Simulation summary

Crystal, System, Method, Remark, Result
an adlayer of CH on Rh(211), 1.07 nm² cell, RPBE//rev-vdW-DF2, -, "average formation energy per adsorbate at a coverage of 0.9 nm⁻², relative to gas-phase CH4 and H2 1.03 eV; average formation energy per adsorbate at a coverage of 3.7 nm⁻², relative to gas-phase CH4 and H2 1.01 eV; average formation energy per adsorbate at a coverage of 5.6 nm⁻², relative to gas-phase CH4 and H2 1.04 eV; average formation energy per adsorbate at a coverage of 7.5 nm⁻², relative to gas-phase CH4 and H2 1.15 eV; average formation energy per adsorbate at a coverage of 9.4 nm⁻², relative to gas-phase CH4 and H2 1.30 eV; average formation energy per adsorbate at a coverage of 11.2 nm⁻², relative to gas-phase CH4 and H2 1.44 eV"
adlayer of Cp on Si-terminated C54-TiSi2(111), 1.82 nm² surface supercell, r2SCAN+rVV10//rev-vdW-DF2, not checked against measurements; the surface itself rearranges; at best metastable in rev-vdW-DF2, "average formation energy per adsorbate at a coverage of 5.5 nm⁻², relative to gas-phase CH4 and H2 6.94 eV"